crystal	case	theory	remark	result
reaction Co(iPr-dad)2* → Co(CH3CH(CH3)NCHCNCH(CH3)CH3)(iPr-dad)* + H* on Co/Si-terminated CoSi(100) precovered with 10.2 H per nm²	1.56 nm² cell, iPr-dad: 1,4-diisopropyl-1,4-diazabutadiene	rev-vdW-DF2	this method missed its lab check on clean surfaces' barriers	activation barrier from the adsorbed reactant 1.55 eV
CH3OH* dissociation into CH3* and OH* on Mo(110) with 2.7 preadsorbed CH2CHCH2 per nm²	surface cell area 1.12 nm²	r²SCAN+rVV10//rev-vdW-DF2	the same calculation in rev-vdW-DF2 missed its lab check on clean surfaces' barriers; only an estimate, as no saddle converged	activation barrier from the adsorbed reactant 0.78 eV; reverse activation barrier from the separately adsorbed products 2.71 eV; energy of the transition state less that on the clean surface, both relative to the gas -0.16 eV
the reaction AlCpI* → Al(Cp)* + I* on Al-terminated D023-ZrAl3(110)	-	r²SCAN+rVV10//rev-vdW-DF2	the same calculation in rev-vdW-DF2 missed its lab check	activation barrier from the adsorbed reactant 0.02 eV
reaction Ir(EtCp)(cod)* → Ir(EtCp)* + cod* on Ir(211) precovered with 7.7 NH per nm²	1.82 nm² cell, cod: 1,5-cyclooctadiene	optB88-vdW//rev-vdW-DF2	the same calculation in rev-vdW-DF2 missed its lab check on clean surfaces' barriers; an adsorbed state may be short-lived; the path may rise further; only an estimate, as no saddle converged	activation barrier from the adsorbed reactant 2.24 eV
C–C bond cleavage (C2* → 2 C*) on the Al-terminated (100) surface of NiAl	-	rev-vdW-DF2	this method missed its lab check; the saddle has no imaginary mode on a rigid slab	activation barrier from the adsorbed reactant 2.06 eV
the reaction Al(CH3)2Cl* → Al(CH3)2* + Cl* on Al/Sc-terminated Al3Sc(111) precovered with 16.4 Al per nm²	1.16 nm² cell	rev-vdW-DF2	this method missed its lab check on clean surfaces' barriers; the surface itself rearranges; an adsorbed state may be short-lived	activation barrier from the adsorbed reactant 0.35 eV
elementary step cyclo[CCHCH2CH2CHCHCHCH]* → cyclo[CCHCH2CHCHCHCHCH]* + H* on the Al/Cu-terminated θ-CuAl2(101) surface	-	optB88-vdW//rev-vdW-DF2	the same calculation in rev-vdW-DF2 missed its lab check; the barrier may be too low, as DFT didn't follow the whole path	activation barrier from the adsorbed reactant 1.40 eV
CH3CH2OH* → CH3CHOH* + H* on Ru(0001) precovered with 5.9 Cl/nm²	surface cell area 1.02 nm²	r²SCAN+rVV10//rev-vdW-DF2	the same calculation in rev-vdW-DF2 missed its lab check on clean surfaces' barriers	activation barrier from the adsorbed reactant 0.96 eV; reverse activation barrier from the separately adsorbed products 0.68 eV; energy of the transition state less that on the clean surface, both relative to the gas 0.19 eV
reaction Co(iPr-dad)2* → Co(iPr-dad)* + iPr-dad* on Si-terminated CoSi2(111) precovered with 2.0 N(CH3)2 per nm²	1.49 nm² cell, iPr-dad: 1,4-diisopropyl-1,4-diazabutadiene	rev-vdW-DF2	this method missed its lab check on clean surfaces' barriers; the barrier may be too high, as the path starts above the reactants' lowest state; DFT didn't follow the whole path	activation barrier from the adsorbed reactant 1.65 eV; energy of the transition state relative to the gas-phase reactant 0.53 eV
MoO2Br2(a) → MoOBr2(a) + O(a) on Si-terminated t-MoSi2(112) predosed to a coverage of 19.4 Mo atoms/nm²	surface cell area 1.24 nm²	r²SCAN+rVV10//rev-vdW-DF2	the same calculation in rev-vdW-DF2 missed its lab check on clean surfaces' barriers; the surface itself rearranges; an adsorbed state may be short-lived; it may split as it lands; the barrier may be far too high, as the path may not begin at the reactant's lowest pose	activation barrier from the adsorbed reactant 1.25 eV
reaction cyclo[CH2CH2CHCHCH]* → CpH* + H* on Al/Cu-terminated η2-CuAl(001) (axes b < c < a)	-	r²SCAN+rVV10//rev-vdW-DF2	the same calculation in rev-vdW-DF2 missed its lab check	activation barrier from the adsorbed reactant 1.13 eV
the reaction Al(acac)(CH3)* → Al(acac)* + CH3* on Al/Ru-terminated RuAl(110)	acac: acetylacetonate	optB88-vdW//rev-vdW-DF2	the same calculation in rev-vdW-DF2 missed its lab check; the top lies below the separated reactants or products	activation barrier from the adsorbed reactant 0.40 eV
MeCp–SiI2 bond breaking, cyclo[C(CH3)(SiI2)CHCHCHCH]* → (MeCp)* + SiI2*, on Si-terminated ZrSi2 (021) (lattice parameters c < a < b)	-	rev-vdW-DF2	this method missed its lab check	activation barrier from the adsorbed reactant 0.33 eV
HCOOH* → CHOH* + O* step on rhodium(111) carrying 2.5 preadsorbed N,N'-dimethylacetamidinate (Me-amd) ligands per nm²	1.57 nm² cell, Me-amd: N,N'-dimethylacetamidinate	RPBE//rev-vdW-DF2	the barrier may be too high, as the path starts above the reactants' lowest state	activation barrier from the adsorbed reactant 1.62 eV; reverse activation barrier from the separately adsorbed products 0.95 eV
reaction CH2C(CH2)NC* → CH2CCH2* + CN* on Ni-terminated δ-Ni2Si(100) (axes b < a < c) precovered with 8.6 SiCl per nm²	surface cell area 1.05 nm²	rev-vdW-DF2	this method missed its lab check on clean surfaces' barriers; the layer has a lower arrangement that the search missed; the layer rearranges into a higher form than its reference, and a lower one may exist	activation barrier from the adsorbed reactant 1.42 eV
dissociation of adsorbed Ti(CH3)Cl2 into adsorbed Ti(CH3)Cl and Cl on the N/Ti-terminated TiN(100) surface	-	rev-vdW-DF2	this method missed its lab check	activation barrier from the adsorbed reactant 0.99 eV
the reaction AlH(CH3)2* → AlH(CH3)* + CH3* on Al-terminated Al3Ti(110) precovered with 3.6 N(CH3)2 per nm²	1.4 nm² cell	RPBE//rev-vdW-DF2	the layer rearranges into a higher form than its reference, and a lower one may exist; an adsorbed state may be short-lived; it may split as it lands; the saddle has no imaginary mode on a rigid slab	activation barrier from the adsorbed reactant 0.09 eV
the reaction Ni(CO)* → Ni* + CO* on Si-terminated NiSi2(111) precovered with 10.4 Si per nm²	1.15 nm² cell	RPBE//rev-vdW-DF2	the surface itself rearranges	activation barrier from the adsorbed reactant 1.44 eV; reverse activation barrier from the separately adsorbed products 0.34 eV
dissociation of adsorbed SiH3CH2CHCH2 into adsorbed SiH2CH2CHCH2 and H on Ni/Si-terminated NiSi(010) (b < a < c setting)	-	rev-vdW-DF2	this method missed its lab check	activation barrier from the adsorbed reactant 0.13 eV; energy of the transition state relative to the gas-phase reactant -2.56 eV
Al(iPr-amd)(CH3)(ads) → Al(CH3)(ads) + iPr-amd(ads) on Ni2Al3(10-11) with Al termination	iPr-amd: N,N'-diisopropylacetamidinate	optB88-vdW//rev-vdW-DF2	the same calculation in rev-vdW-DF2 missed its lab check; DFT didn't follow the whole path	activation barrier from the adsorbed reactant 1.33 eV
the reaction SiI3CH3* → CH3* + SiI3* on Si-terminated Mo5Si3(110)	-	rev-vdW-DF2	this method missed its lab check; only an estimate, as no saddle converged	activation barrier from the adsorbed reactant 0.44 eV; energy of the transition state relative to the gas-phase reactant -0.42 eV
splitting of surface-bound SiCl2CH3 into surface-bound SiClCH3 and one chlorine adatom on the silicon/titanium-terminated (131) face of C54 TiSi2 (a-axis shortest, c-axis longest)	-	optB88-vdW//rev-vdW-DF2	the same calculation in rev-vdW-DF2 missed its lab check	activation barrier from the adsorbed reactant 0.04 eV
dissociation of adsorbed MoO2Cl2 into MoO2Cl* and Cl* on Si-terminated Mo3Si(110) bearing 7.4 CH3 per nm²	surface cell area 1.35 nm²	r²SCAN+rVV10//rev-vdW-DF2	the same calculation in rev-vdW-DF2 missed its lab check on clean surfaces' barriers; the surface itself rearranges; the layer rearranges into a higher form than its reference, and a lower one may exist; the layer has a lower arrangement that the search missed; the saddle has no imaginary mode on a rigid slab	activation barrier from the adsorbed reactant 0.84 eV